First-principles data

Formula	Case	Functional	Remark	Result
a-SiO2 (4.1 OH/nm²)	reaction O-H* + Si(NCO)4 → O-Si(NCO)3* + HNCO at a full inhibitor layer of (dimethylamino)trimethylsilane (bound by SiMe3(NMe2) + H* → SiC3H9* + C2H7N; 2.8 per nm²), less one molecule per cell,, cell footprint 1.45 nm²	HSE06-D3(BJ)//r2SCAN+rVV10	not checked against measurements; one patch of a glass that a learned potential made; the slab has a lower form	transition-state energy (relative to the separated reactants) 0.77 eV; activation barrier (from the adsorbed state) 1.69 eV; shift of the transition-state energy by the inhibitor (inhibited less uninhibited surface, each at its best site) 0.53 eV; reaction energy (from the separated reactants to the adsorbed products) -0.86 eV; reaction energy (from the separated reactants to the separated products) -0.43 eV
a-HfO2 (6.7 OH/nm²)	reaction Hf(NO3)4 → Hf(NO3)3* + NO3* at a full inhibitor layer of aniline (bound by aniline + OH* → C6H6N* + H2O; 4.2 per nm²), cell footprint 1.19 nm²	rev-vdW-DF2//r2SCAN+rVV10	not checked against measurements; a higher saddle may lie on the way; from a constrained structure, not a true saddle; one patch of a glass that a learned potential made	transition-state energy (relative to the separated reactants) 2.39 eV; shift of the transition-state energy by the inhibitor (inhibited less uninhibited surface, each at its best site) 4.14 eV
(2×1)-O/W(110) with 1/2 ML of O at 3-fold sites	reaction [C6H5N]H* + Ru(EtCp)2 → [C6H5N]Ru(EtCp)* + EtCpH (Ru(EtCp)2 = bis(ethylcyclopentadienyl)ruthenium) at a full inhibitor layer of aniline (bound by aniline → C6H6N* + ½ H2; 3.5 per nm²), cell footprint 1.70 nm²	rev-vdW-DF2//r2SCAN+rVV10	not checked against measurements; from a constrained structure, not a true saddle	transition-state energy (relative to the separated reactants) 5.24 eV; activation barrier (from the adsorbed state) 5.69 eV
bare TiN(100)	reaction [CHO2]* + Mo(CO)6 → [CHO2]Mo(CO)5* + CO at a full inhibitor layer of HCOOH (bound by HCOOH → CHO2* + ½ H2; 5.6 per nm²), 1.78 nm² cell	rev-vdW-DF2//r2SCAN+rVV10	not checked against measurements; from a constrained structure, not a true saddle	transition-state energy (relative to the separated reactants) 1.65 eV
Ru(0001) with 1 ML of H in fcc hollow sites	reaction MoF6 → MoF5* + F*, cell footprint 1.01 nm²	r2SCAN+rVV10	this method missed its lab check on barriers; the saddle may be that of another motion	transition-state energy (relative to the separated reactants) 0.81 eV
clean (111) facet of Cu	reaction Ta(NMe2)5 → C10H29N5Ta* + H* (by C-H scission; Ta(NMe2)5 = pentakis(dimethylamido)tantalum) at a full inhibitor layer of aniline (bound by aniline → C6H6N* + ½ H2; 5.4 per nm²), less one molecule per cell,, cell footprint 1.48 nm²	r2SCAN+rVV10	not checked against measurements; from a constrained structure, not a true saddle	transition-state energy (relative to the separated reactants) 2.99 eV; activation barrier (from the adsorbed state) 3.66 eV; shift of the transition-state energy by the inhibitor (inhibited less uninhibited surface, each at its best site) 3.64 eV